Formula  Case  Method  Remark  Segregation energy at the most favorable segregation site, referenced to the lowest-energy bulk Cu site (negative means segregation is favorable) [eV]
Si at the Σ19 (331)[1-10] symmetric tilt grain boundary in fcc Cu  0.9 solute atoms per nm²  PBEsol  the same calculation in r2SCAN missed its lab check  -0.21